When VHfTaC₃ in P-3m1 is calculated with DFT (PBEsol), the bulk modulus is 298 GPa.

When LuCoC2 in Amm2 (+0.75% shear strain between [001] and [010]) is calculated with DFT (PBEsol), the D(E) averaged from about 0.2 eV below to about 0.2 eV above EF is 0.397 states/eV per atom, the elastic strain energy is 0.291 meV per atom and the tangential stress is 1.130 GPa.

When SrCuIn2Ge in I4mm is calculated with DFT (PBEsol) (remark: without LO-TO splitting), the highest optical phonon frequency at Γ is 229 cm^-1.

We ran PBEsol+SOC on CrFe2Ni in P4/mmm (at 2.5 GPa) (remark: doubtful) and found that its net magnetization is 0.4 Bohr magnetons per atom.